{"compound": "near-interface V_O–H complex for SiO₂ on polar-face 4H-SiC", "system": "5.0 Å into the amorphous SiO2 from interface 1, the Si face, (0001), of 4H-SiC against SiO2", "method": "HSE06", "remark": "one site in one model; one charge is only metastable; the passivant doesn't stay bonded at the defect; its depth differs with its charge; this method missed its lab check", "(+3/+1) charge transition level above the VBM of 4H-SiC [eV]": -0.83, "(+2/+1) charge transition level above the VBM of 4H-SiC [eV]": -1.95}